Calculated properties

NbRb₂O₃F, (100) film, thickness ≈ 10 Å, Cs substituted for the outermost Rb / HSE / computed smallest direct gap 2.484 eV
tetragonal Al₆GaYN₈ (P4̄2m, tetragonal), Ca incorporated on the Y sublattice, 1 in every 4 substituted / GGA-PBEsol / substitution energy 2.7 eV
orthorhombic cobalt(II) chromate (Cmcm, orthorhombic) / GGA-PBEsol / computed band gap 0.0 eV
orthorhombic IrBaP (Cmce, orthorhombic), (110) slab, film 9.1 angstroms in thickness / HLE17 (remark: doubtful) / work function 3.4 eV
ilmenite-type ZnSnO3 (R-3), Ca substituting for Zn, 1 in 8 / r2SCAN+SOC (remark: doubtful: it includes the strain energy of another functional's geometry) / substitution energy -3.5 eV
Pb5Cd2Se2Te5 (Cm), Sb substituting for Te (site 4 of 5), 1 in 15 / r²SCAN / lattice constant a 7.709 Å / lattice constant b 4.448 Å / lattice constant c 25.56 Å / mean distance from the doped site to its 6 nearest neighbours 3.084 Å / change in volume per atom -0.401 %
tetragonal PbZrMg₂ (P4/mmm, tetragonal) / rev-vdW-DF2 / density of states within about 0.4 eV of the Fermi level 0.499 states/eV per atom
half-Heusler CoNbGe / r²SCAN / lattice constant a 5.670 Å